Calculated properties

DFT (r2SCAN) predicts that the (112̄0) surface of rhombohedral Hf₂ZrNbN₃ (R3m, no. 160) (7.9 Å film) has a mean distance to the nearest neighbour of 2.114 Å, a distance between the film's outermost nuclei of 6.597 Å and a shortest distance between two atoms of 2.014 Å.